Computed values

With r2SCAN, we obtain for the bcc Mo Σ13 (510)[001] symmetric tilt grain boundary containing Ti (solute on the most highly compressed Mo site, 0.76 nm² of boundary per solute atom) (remark: this method missed its lab check) an E_seg relative to a substitutional site in bulk Mo (negative if bound) of 0.15 eV.